Computed values

## W on Ga's site near the interface of amorphous Al2O3 on amorphous InGaZnO4, 0.6 Å into the amorphous InGaZnO4 from interface 2, at a site bonded to 5 O
r2SCAN meta-GGA results
remark: one site in one model; one charge is only metastable; the glass itself may hold the carrier; not converged with the cell's size; an unsure charge correction
transition level above valence band of amorphous InGaZnO4 (+3/+2): 2.20 eV

## NbN (space group P-6m2), Ni migration by the vacancy mechanism, on N's site, paired with a vacancy of N
PBEsol on r2SCAN geometries results
remark: not checked against measurements
solute-vacancy binding energy (positive if they attract): 0.78 eV

## a-InGaZnO (In:Ga:Zn = 1:1:2), O atom (bonded to 2 In and 2 Zn; 2.81 Å from the defect) at an O vacancy with one H 2.4 Å away (charge -1; as H on metal; the missing O was bonded to 1 In, 1 Ga and 2 Zn; the metals nearest to the vacant site are Zn at 1.5 Å, Zn at 1.6 Å, In at 2.0 Å, Ga at 3.0 Å and Ga at 3.6 Å)
r2SCAN meta-GGA results
remark: such values missed their lab check; a learned potential made the glass; it may ionize in a larger cell; metals trap two of the electrons, and in HSE06 such forms are almost never as stable as charge +1; includes a lasting rearrangement of the glass
quadrupole coupling C_Q of ¹⁷O: 2.45 MHz
field-gradient asymmetry η: 0.42

## polar Pca2_1 Hf0.5Zr0.5O2(001) slab between the O faces of two IrO2(100) electrodes shorted together, 8 cation planes thick, ordered alloy, rutile IrO2 strained to fit the film, abrupt single-domain model, polarization counted from cubic fluorite, with 1/2 O removed for each outermost cation at its top interface, polarized away from the top interface, planes counted from the interface that the polarization points away from
r2SCAN+rVV10 results
remark: not checked against measurements
out-of-plane polar cation-anion offset in cation plane 2: 0.29 Å
out-of-plane polar cation-anion offset in cation plane 3: 0.24 Å
out-of-plane polar cation-anion offset in cation plane 4: 0.25 Å
out-of-plane polar cation-anion offset in cation plane 5: 0.25 Å
out-of-plane polar cation-anion offset in cation plane 6: 0.24 Å
out-of-plane polar cation-anion offset in cation plane 7: 0.23 Å

## C (space group Fd-3m), Be on C's site next to a vacancy of C, net spin 0 μB at charge 0 and 1 μB at charge -1
DD-r2SCAN results
transition level above valence band (0/-1): 2.05 eV
transition level below conduction band (0/-1): 3.54 eV

## a-In-Ga-O (cation ratio In:Ga = 1:5), O atom (neighbours Ga at 1.83 Å (which has 4 O), Ga at 1.84 Å (5 O), Ga at 2.02 Å (5 O)), defect-free, quenched sample 4
r2SCAN meta-GGA results
remark: not checked against measurements; a learned potential made the glass
initial-state O 1s binding-energy shift (relative to its element's mean in the defect-free film): -0.12 eV

## fluorinated monoclinic HfO2(-111), with 18.3 F per nm², ligand transfer F* + CCl4 → Cl* + CFCl3, which hands Cl to a top Hf atom (originally bonded to 5 F and 3 O), 1.31 nm² cell
ωB97M-V//r2SCAN+rVV10 results
remark: r2SCAN+rVV10 missed its lab check on barriers; a lower path may exist; other bonds change too; the product has a lower form; the starting site has a lower form; the surface is metastable, as it has a lower form
overall barrier (largest rise from any state to a later one, desorption included): 1.50 eV

## grain-boundary diffusion of F in the bcc W Σ13 (510)[001] symmetric tilt boundary
RPBE results
remark: the same calculation in r2SCAN missed its lab check
migration barrier of the interstitial F (along [001]): 0.68 eV
migration barrier of the interstitial F (along [1-50]): 3.40 eV

## gaseous In(OiPr)2, name: diisopropoxoindium
binary-encounter-Bethe (BEB) theory on G0W0 levels//ωB97X-D3(BJ) results
remark: not checked against measurements
electron energy at the peak of the ionization cross section: 78 eV

## a-In-Zn-O (cation ratio In:Zn = 1:3), 12 O atoms (those within 4 Å of the defect) at interstitial H (charge -1; as H on metal; nearest metals Zn at 1.6 Å, Zn at 1.7 Å, Zn at 2.7 Å, In at 2.9 Å and Zn at 3.2 Å)
r2SCAN meta-GGA results
remark: not checked against measurements; a learned potential made the glass; usually not the lowest form at this charge; includes a lasting rearrangement of the glass; without the cell's charged background, about 0.2 eV higher per unit of positive charge
mean initial-state O 1s binding-energy shift (relative to the same atoms without the defect): -0.06 eV

## gaseous LaCl2(NiPr2), name: dichloro(diisopropylamido)lanthanum
binary-encounter-Bethe (BEB) theory on Hartree-Fock orbitals with an ωB97M-V threshold results
remark: not checked against measurements
electron-impact ionization rate coefficient (Maxwellian electrons, kT = 2 eV): 8e-16 m³/s
electron-impact ionization rate coefficient (Maxwellian electrons, kT = 3 eV): 5.9e-15 m³/s
electron-impact ionization rate coefficient (Maxwellian electrons, kT = 5 eV): 3.8e-14 m³/s
electron-impact ionization rate coefficient (Maxwellian electrons, kT = 10 eV): 2e-13 m³/s

## V_O–H complex near the m-HfO2(001)/a-SiO2 interface, 2.5 Å into the monoclinic HfO2 from interface 1
HISS results
remark: one site in one model; shallow levels aren't counted; the passivant doesn't stay bonded at the defect; a nearby site is lower; a lower state of another sort isn't counted; includes a wider rearrangement of the stack; its depth differs with its charge
stable charge with the Fermi level at the VBM of monoclinic HfO2: 3 e
stable charge with the Fermi level at the CBM of monoclinic HfO2: -1 e